Computed values

[r2SCAN+D3(BJ)-ATM] Ga₃CuSc₂ (P3m1): formation energy = -0.65 eV/atom
[DFT-PBEsol] NiRuIrSi₃ (Pm): formation energy = -0.57 eV/atom